First-principles data

Q: What does RPBE on r²SCAN geometries give for Ca on Cu's site at the top of the slip by 1/2[1-10] on (110) in Cu [Fm-3m] (remark: not checked against measurements)?
A: The segregation energy at the site closest to the fault plane (negative = bound) is -0.554 eV.

Q: What does r2SCAN meta-GGA give for interstitial N paired with interstitial O in Rh (rhodium) [Fm-3m, no. 225] (108-site supercell, 3.20 Å apart, sharing no host neighbours, N beside 4 Rh, O beside 4 Rh)?
A: The excess relaxation volume of the pair over the two separated defects combined is 2.3 Å3, the maximum displacement d_max of the host atoms is 0.28 angstrom, the net Bader charge of nitrogen is -0.78 e, the closest N-Rh contact is 1.86 angstrom, the net Bader charge of oxygen is -0.85 e and the closest O-Rh contact is 1.91 angstrom.

Q: What does scalar-relativistic ωB97M-V give for an isolated neutral P–Te atom pair (lowest electronic state found, relative to the separate atoms) (remark: not checked against measurements)?
A: The pair interaction energy at an interatomic distance of 1.2 Å is 61.48 eV, the pair interaction energy at an interatomic distance of 1.3 Å is 41.01 eV, the pair interaction energy at an interatomic distance of 1.4 Å is 26.40 eV, the pair interaction energy at an interatomic distance of 1.5 Å is 16.06 eV, the pair interaction energy at an interatomic distance of 1.6 Å is 8.896 eV and the pair interaction energy at an interatomic distance of 1.8 Å is 0.880 eV.

Q: What does LC-ωPBE-D3(BJ)/SMD//B3LYP-D4 give for H3PO4-assisted hydrolysis of the Si–N bond in the silicon nitride cluster model SiF3-NHSiH3 in aqueous solution (3 further explicit waters, etchant at 1 mol/L, associative path) (remark: this method missed its lab check; in ωB97M-V/SMD it lies below a neighboring minimum, so is no barrier from that side)?
A: The TS4 Gibbs energy ΔG referenced to the separate reactants at 25 °C (transfer of hydrogen) is -40.7 kJ/mol.

Task: estimate the RPBE//r²SCAN+rVV10 result for the etch step *CoCl2 + *Cl → CoCl3(g) (the Co is an adatom, and takes Cl from the terrace) on Co(0001) with 7.1×10¹⁴ Cl/cm² on its terrace (0.84 nm² cell) (remark: not checked against measurements; the open-shell product is less sure).
Answer: effective barrier including desorption, defined as the largest rise from any state to a later state 0.16 eV

Task: estimate the r2SCAN meta-GGA result for (Zn, Hf) co-doped layered hexagonal GaN with 4.17% Zn and 4.17% Hf on the cation sites, layers held flat (stress-free, one quasi-random Ga44Zn2Hf2N48 cell) (remark: not checked against measurements).
Answer: a 3.323 angstrom and lattice constant c 4.749 angstrom

Q: What does PBE0-D3(BJ)//ωB97X-D3(BJ) give for gas-phase VOF2 fragmenting into VOF and atomic fluorine (remark: not checked against measurements)?
A: The D_0 is 5.45 eV.

Q: What does ωB97M-V//ωB97X-D3(BJ) give for the gas-phase dissociation SiH3(OEt)⁺ → SiH3 + OEt⁺ (rearranged) (remark: not checked against measurements)?
A: The E_diss at 0 K is 1.06 eV.

Q: What does harmonic transition-state theory on optB88-vdW//rev-vdW-DF2 give for CH2C(C)CH(a) → CH2C(C)C(a) + H(a) on the Ru(10-15) facet (remark: the same calculation in rev-vdW-DF2 missed its lab check on barriers)?
A: The lg(k_fwd/s⁻¹) at 200 °C is 7.7, the lg(k_fwd/s⁻¹) at 300 °C is 8.7, the lg(k_fwd/s⁻¹) at 400 °C is 9.4 and the log10 of the reverse reaction rate per site in s⁻¹ at unit coverages and 300 °C is 7.2.

Q: What does HSE06 on r²SCAN+rVV10 geometries give for polar o-Hf0.5Zr0.5O2 with 12.5% of the cations replaced by Fe and 3.12% of the O sites left vacant as compensation (stress-free, one quasi-random Hf14Zr14Fe4O62 cell) (remark: not checked against measurements)?
A: The calculated E_g (counting any defect levels) is 3.61 eV.

Q: What does a collision-limit estimate on ωB97M-V//PBE0-D3(BJ) give for the gas-phase reaction B(SiH3)3 → B(SiH3)2 + SiH3 (remark: not checked against measurements)?
A: The log10(k∞,max/s⁻¹) at 200 °C is -19.9, the log10(k∞,max/s⁻¹) at 300 °C is -13.3 and the log10(k∞,max/s⁻¹) at 400 °C is -8.7.

Task: estimate the r²SCAN+rVV10//rev-vdW-DF2 result for the reaction cyclo[CH2CH2CHCHCH]* → CpH* + H* on N-terminated ε-TaN(10-11) (remark: not checked against measurements).
Answer: reaction energy with each species adsorbed separately -0.87 eV